crystal, system, method, remark, "W 4f7/2 BE (vs. EF, one-point calibration to experiment) [eV]", ΔBE(W 4f7/2) vs. the substrate peak [eV], W 4f7/2 initial-state shift vs. the substrate line [eV], final-state contribution to the W 4f7/2 core-level shift relative to the substrate peak [eV]
clean (110) surface of tungsten, "surface W atom (bonded to 10 W, and to 2 C and Mo of the adsorbate; 0.1 Å above the adsorbate-free surface's top heavy atom) beside reacted Mo(CO)6 (split into C5MoO5 (on W) and CO (on W)), coverage 0.88 per nm²", r2SCAN ΔSCF on r2SCAN+rVV10 geometries, "its lab check passed, but had no case like this; other products may be lower", 31.19, -0.20, -0.09, -0.11